At the SevenNet-0 (machine-learned potential) level, Mg5CrSi6O18 (P-1) (middle pair) (remark: doubtful: the cells may differ in a second way, such as a distortion that only some of them made, so their differences needn't come from the stated change) shows an interaction energy of the pair (negative for attraction) of 0.310 eV. According to r²SCAN+D3(BJ)-ATM, the point defect Vac(Rh)^{0} in CdPtRh2O6 (Cmmm) (30 atoms per supercell, pure elements as reference) has a defect formation energy of 5.17 eV. According to HSE06, the point defect Se(P) in HfZrAsP (P63mc) (1 out of 8) has a density of states within about 0.4 eV of the Fermi level of 0.231 states/eV per atom. According to PET-OMAD-S (machine-learned potential), CdSiN2 (I-42d) has a volume of 11.8 Å³ per atom. According to r²SCAN, P substituting for C in Mg2Rh6C (Fm-3m) (1 in 4) has a lattice constant a of 7.932 Å, a mean distance from the doped site to its 6 nearest neighbours of 2.178 Å and a change in volume per atom of 2.757 %. At the PET-OMat-S (machine-learned potential) level, Mg4Rh2SnGe (P-6m2) shows an energy of formation of -0.45 eV per atom. According to r²SCAN, SrSnZnSb2 (Cmc21) has an energy of formation of -0.47 eV per atom. At the PBEsol level, Cs2Sr2AsBi (P4mm) shows a theoretical widest gap near the Fermi level of 0.904 eV and a theoretical gap between filled and empty levels of 0.904 eV. According to vdW-DF3-opt1, the point defect H(i)^{0} in Ba6RhSb2 (P31m) (supercell size: 27 atoms) has a density of states within about 0.4 eV of the Fermi level of 0.805 states/eV per atom. According to PBEsol, Pt substituting for Ir in Ti2Ir2Au (P4/mbm) (1 in 12) has a substitution energy of -0.39 eV. According to r²SCAN-L, Ru4NiPt3Al8 (I4/mmm) (remark: doubtful: it includes the strain energy of another functional's geometry) has an energy of formation of -0.88 eV per atom. At the HISS level, the point defect Ge(Sn)^{0} in SnGeSi6 (P3m1) (supercell size: 32 atoms) shows a theoretical widest gap near the Fermi level of 0.846 eV and a theoretical gap between filled and empty levels of 0.846 eV.